Simulation summary

[PBE] Nb2CN (P3m1): V/N = 13.7 Å3/atom
[GFN1-xTB (tight binding)] ordered In0.5Ga0.25Al0.25N (P3m1), P3m1 atomic arrangement with 10% mixed pairs: V/N = 15.0 Å3/atom
[HSE06] stannite-type CuZn2InSe4, pressurized to 1.5 GPa: theoretical direct gap E_g,dir = 1.378 eV
[PBEsol] LiNiO2 (lithium nickel dioxide) (P4/mmm), in the LiTiO2 lattice: elastic stiffness constant C12 = 76.04 GPa, elastic stiffness constant C13 = 66.68 GPa, elastic stiffness constant C33 = 273.5 GPa, elastic stiffness constant C44 = 101.6 GPa, VRH Poisson's ratio = 0.236, polycrystalline longitudinal elastic wave velocity v_l = 6.686 km/s
[r2SCAN+rVV10] Ba3Ti2SnO9 (Cmmm): electron effective mass m* = 2.17 m_e
[PET-MAD-S 1.6 (machine-learned potential)] ordered TiSe0.5S0.5 (Imm2): V/N = 16.0 Å3/atom
[r²SCAN] SiNi3 (Pm-3m), on the lattice of PtNi3: theoretical band gap = 0.00 eV [measured: unstrained SiNi3 (Pm-3m): band gap 0 eV (metallic, no gap)]
[PBE] Mn3Ir (P63/mmc), +5.4% [1-100]/[0001] shear strain: mean nearest-neighbour distance = 2.426 Å, shortest Ir–neighbor distance in the first coordination shell = 2.514 Å, longest Ir bond length in the first coordination shell = 2.632 Å